Computed values

r2SCAN on HSE06 geometries run on monoclinic ZrO2 (P21/c), Ta on Zr's site next to interstitial O, charge 0, spin 1/2, about C1 symmetry, nucleus: O with 2 O at 2.03 to 2.30 Å and 3 Zr at 2.11 to 2.38 Å, part of the defect and with the most spin (remark: this charge is never the stable one; in a test radical the isotropic part was over 25% off the all-electron value) finished: ¹⁷O A_iso = -88.7 MHz, electron–nuclear dipolar coupling constant T for ¹⁷O (A∥ = A_iso + 2T) = -91.4 MHz